Computed values

crystal, space group, case, theory, remark, result
NiAl (nickel monoaluminide), Pm-3m, Ni_Al defect, r²SCAN, -, relaxation volume in a 108-site supercell -3.2 Å3; QTAIM charge of the Ni antisite atom -0.21 e
amorphous SiO2 with one OH group per six Si atoms (Si36O75H6 model), -, "reaction Si-OH + H2 → Si-H + H2O of one molecule with one Si-OH bond, at one 1.6 Å bond selected for low product energy, attacked Si coordinated by 4 O, leaving O by 1 H and 1 Si, Si–O–H angle 118°", rev-vdW-DF2 on r2SCAN+rVV10 geometries, "barely checked against measurements; the glass is a bond-switching model; probably about 0.2 eV too low, to judge by coupled cluster on molecules; the highest of 2 saddles", transition-state energy relative to the gas-phase molecule and pristine glass 2.36 eV; transition-state energy above the molecule's lowest state beside the bond 2.50 eV
dipolar dissociation (DD) channel e⁻ + Te(OH)2 → [OH]⁻ + [Te(OH)]⁺ + e⁻ (gas phase), -, -, r2SCAN-D4//ωB97X-D3(BJ), not checked against measurements, thermochemical onset at 0 K 9.70 eV
gas-phase dissociative ionization e⁻ + SiPhF3 → SiF3 + Ph⁺ + 2 e⁻, -, -, PBE0-D3(BJ)//ωB97X-D3(BJ), not checked against measurements, thermochemical onset at 0 K 12.78 eV
clean Cu(111), -, "reaction aniline → C6H6N* + H* (by C-H scission), simulation cell cross-section 0.88 nm²", r2SCAN+rVV10, -, QTAIM charge of the reacting Cu atom at the transition state 0.18 e; QTAIM charge of the reacting C atom at the transition state -0.20 e; QTAIM charge of the reacting H atom at the transition state -0.10 e
SrAg2, Imma, "crystal structure from r²SCAN, cell edges a, b, c in order of increasing length", GGA-PBEsol, -, "ballistic-limit conductance per cross-sectional area, current crossing the (001) plane 0.408 ×10¹⁵ S/m²; ballistic-limit conductance per cross-sectional area, current crossing the (100) plane 0.435 ×10¹⁵ S/m²; ballistic-limit conductance per cross-sectional area, current crossing the (010) plane 0.347 ×10¹⁵ S/m²; ballistic-limit conductance per cross-sectional area, current crossing the (110) plane 0.442 ×10¹⁵ S/m²; ballistic-limit conductance per cross-sectional area, current crossing the (101) plane 0.437 ×10¹⁵ S/m²; ballistic-limit conductance per cross-sectional area, current crossing the (011) plane 0.382 ×10¹⁵ S/m²"
dissociation of gaseous (NbCl5)2 into its monomers, -, -, ωB97M-V//ωB97X-D3(BJ), not checked against measurements, bond dissociation energy (BDE) at 0 K 0.61 eV
LaIr3B2, P6/mmm, r²SCAN geometry, LAK, -, "resistivity–mean free path product for transport along a, constant-λ approximation 24.6 ×10⁻¹⁶ Ω m²; (ρ₀λ)_c, constant mean free path 13.6 ×10⁻¹⁶ Ω m²; ratio λ/⟨σ⟩ of mean free path to direction-averaged conductivity (constant λ) 19.4 ×10⁻¹⁶ Ω m²"